{"compound": "Sr7MgBi4I4", "space_group": "Pc", "method": "r2SCAN+rVV10", "net magnetic moment [μB per atom]": 0.00}
{"compound": "Ca3MgRu2Si2", "space_group": "P4/nmm", "method": "r2SCAN+rVV10", "net magnetic moment [μB per atom]": 0.00}